Computed values

When Na3InCl6 [R-3] is calculated with r2SCAN, the volume is 25.3 Å³/atom.
We ran LDA on orthorhombic ordered Mg0.75Hg0.25S [Cmmm] (remark: doubtful: the gap is so narrow that the bands may be inverted) and found that its mean electron mass is 0.23 m_e.